{"formula": "hafnium tetrachloride", "sg": "P2/c", "xc": "r2SCAN+rVV10", "bulk modulus [GPa]": 14}